r2SCAN run on TiPd₂Au₄ [C2/m] finished: stiffness coefficient c44 = 71.1 GPa, stiffness coefficient c55 = 44.5 GPa, stiffness coefficient c66 = 80.6 GPa, stiffness coefficient c15 = -5.4 GPa, stiffness coefficient c25 = -0.2 GPa, stiffness coefficient c35 = 7.1 GPa
r2SCAN run on Sr₂Cu₃AuSn₄ [P-4m2] finished: density of states at the Fermi level with spin-orbit coupling = 0.37 per eV per atom
r²SCAN+rVV10 run on Hg3ZrS2Cl6 [P21/c] finished: K0 = 26 GPa
r2SCAN run on Ag6InGa [P4/mmm] finished: volume-specific absorption cross-section σ_abs/V of a small sphere in H₂O (400–700 nm) = 25 μm²/μm³, volume-specific absorption cross-section σ_abs/V of a small sphere in H₂O (700–1350 nm) = 1.5 μm²/μm³
r²SCAN shifted to the HSE06 gap run on SrGaS₃ [P-1] finished: lowest photon energy with direct absorption coefficient α_dir ≥ 1 μm⁻¹ = 3.91 eV, calculated absorption onset relative to the band gap = 0.48 eV, lowest photon energy with direct absorption coefficient α_dir ≥ 10 μm⁻¹ = 4.09 eV, direct contribution to the absorption coefficient at 589 nm = 0.00 per μm, maximum theoretical PV efficiency for a 0.5-micrometer-thick absorber (direct absorption only) = 0.2 %
r²SCAN+rVV10 run on Cs₄AuH₂Cl [P2/m] finished: Vzz(Cl) = 0.55 ×10²¹ V/m², EFG asymmetry (Cl) = 0.02, Cl NQCC (absolute value) = 1.09 MHz, highest pure quadrupole resonance frequency of chlorine = 0.545 MHz
r2SCAN run on Sc₄PdZn₂Ga [R-3m] finished: K0 = 92 GPa
r2SCAN run on Li2UNpN4 [I-4m2] finished: average Bader volume of Li = 3.5 Å^3, average Bader volume of U = 15.5 Å^3, average Bader volume of Np = 17.1 Å^3, average Bader volume of N = 16.5 Å^3
r²SCAN+rVV10 run on AgIn₂SbTe₂ [I-4m2] finished: B/G = 2.83, longitudinal sound velocity = 3.36 km s⁻¹, transverse elastic wave velocity vt = 1.65 km s⁻¹, average sound velocity = 1.85 km s⁻¹, Debye characteristic temperature = 170 K, κ_min = 0.35 W/m·K
r2SCAN run on La3Mg3Ru2 [C2/m], 99Ru Mössbauer spectrum finished: Ru isomer shift relative to Ru metal = -0.35 mm/s, electric quadrupole interaction parameter eQV_zz for ruthenium = 1.11 mm/s, Vzz(Ru) = 14.3 ×10²¹ V/m², EFG asymmetry (Ru) = 0.95
r2SCAN run on In₂Ga₃Bi [C2/m] finished: plasma frequency = 4.37 eV, rms electron group velocity at EF = 6.99 ×10⁵ m/s, ρλ = 19.4 ×10⁻¹⁶ Ω m², minimum plasma frequency = 3.27 eV, maximum plasma frequency = 5.13 eV, ρ × λ (best axis) = 15.0 ×10⁻¹⁶ Ω m²
HSE06 run on CaLaCuTeSe2 [Cmcm] finished: calculated band gap = 1.60 eV
r²SCAN+rVV10 run on Ga3AsTeSe2 [Cm] finished: centroid of the occupied As 4p PDOS (E_VBM = 0) = -3.43 eV, per-atom electron population of the occupied Te(5s) states = 1.7, centroid of the occupied Te 5s PDOS (E_VBM = 0) = -11.26 eV, per-atom electron population of the occupied Te(5p) states = 4.1, centroid of the occupied Te 5p PDOS (E_VBM = 0) = -3.03 eV, per-atom electron population of the occupied Se(4p) states = 4.4
r2SCAN run on Ca₂MgRh₃As₄ [P-4m2] finished: G-modulus = 26.4 GPa, E-modulus = 73.0 GPa, Poisson coefficient = 0.38, crystallographic density Dx = 6.31 g cm⁻³, bulk modulus = 103 GPa, universal anisotropy = 0.36
r2SCAN run on MgMn2S4 [P2/m] finished: stiffness coefficient c11 = 89.7 GPa, stiffness coefficient c12 = 29.8 GPa, stiffness coefficient c13 = 3.5 GPa, stiffness coefficient c22 = 150 GPa, stiffness coefficient c23 = 31.2 GPa, stiffness coefficient c33 = 70.0 GPa
r2SCAN run on Y₅RuPd₄ [P4/mmm] finished: G-modulus = 38.8 GPa, E-modulus = 103 GPa, Poisson coefficient = 0.33, crystallographic density Dx = 7.68 g cm⁻³, bulk modulus = 101 GPa, universal anisotropy = 0.17
r2SCAN run on MnRuIrSn [F-43m] finished: magnetization M = 0.00 μ_B/atom
r²SCAN+rVV10 run on LaHBr₂ [P6₃/mmc] finished: Vzz(La) = 8.81 ×10²¹ V/m², EFG asymmetry (La) = 0.00, La NQCC (absolute value) = 43.9 MHz, highest pure quadrupole resonance frequency of lanthanum = 9.40 MHz, Vzz(H) = -0.39 ×10²¹ V/m², EFG asymmetry (H) = 0.00
r2SCAN run on SrCaAg2Zn2 [P-3m1] finished: spectral position of the reflectivity minimum = 620 nm, reflectivity at the dip wavelength = 67 %
r2SCAN run on NiRh2B [Pnma] finished: plasma frequency = 3.42 eV, rms electron group velocity at EF = 2.89 ×10⁵ m/s, ρλ = 15.1 ×10⁻¹⁶ Ω m², minimum plasma frequency = 3.36 eV, maximum plasma frequency = 3.52 eV, ρ × λ (best axis) = 12.8 ×10⁻¹⁶ Ω m²
r2SCAN run on W3Cr [Fm-3m] finished: site-projected magnetic moment of Cr = 0.50 Bohr magnetons
r²SCAN+rVV10 shifted to the HSE06 gap run on C₁₅H₁₅FN₂OS [Cc] finished: 589 nm refractive index along an indicatrix axis inclined at 4° to a = 1.58, refractive index n along [010] at λ = 589 nm = 1.98, refractive index (589 nm, nearly ⊥ ab plane) = 2.14
r2SCAN run on Pd₆Cu₃Sn [P2₁/m] finished: first-neighbor distance r(Pd–Cu) = 2.51 Å, nearest-neighbour spacing d(Pd–Pd) = 2.63 Å, first-neighbor distance r(Pd–Sn) = 2.63 Å
r2SCAN run on Ca₂Ru₅Ga₉ [I4/mmm] finished: G-modulus = 76.2 GPa, E-modulus = 193 GPa, Poisson coefficient = 0.26, crystallographic density Dx = 7.99 g cm⁻³, bulk modulus = 136 GPa, universal anisotropy = 0.20
r2SCAN run on La₆Pd₂C [P2₁/c] finished: K0 = 39 GPa
r2SCAN run on Cs₂AcF₆ [P-62m] finished: volume = 20.8 Å^3/atom
r2SCAN run on Ag₂Ta₄O₁₁ [R-3c] finished: in-plane (ab) hole effective mass = 7.0 m0, mh* (∥ c) = 2.5 m0
r2SCAN run on FeRh₂Pt₅ [Fmmm] finished: volume = 14.7 Å^3/atom
r2SCAN run on Zr₃SiC [Cmcm] finished: number of electrons outside the atoms per formula unit = 0.02
r2SCAN run on Y3Si5ON9 [Pbcm] finished: n-type DOS effective mass = 1.1 m0, 300 K effective density of conduction-band states NC = 2.7e+19 cm^-3, energy distance from the lowest conduction band to the next = 0.06 eV, hole effective mass = 1.0 m0, density of states effective mass of holes = 1.0 m0, effective valence band density of states (300 K) = 2.5e+19 cm^-3
r²SCAN shifted to the HSE06 gap run on Ti2O(AsO4)2·H2O [C2] finished: refractive index at 14° from [001] at a wavelength of 589 nm = 1.94, refractive index n along [010] at λ = 589 nm = 1.96, 589 nm refractive index along an indicatrix axis inclined at 42° to a = 1.99
r2SCAN run on Fr₃ThF₇ [Cm] finished: b-axis electron effective mass = 0.47 m0, electron m* at 3° relative to the c axis = 0.50 m0, mn* at 3° to the bc-plane normal = 0.57 m0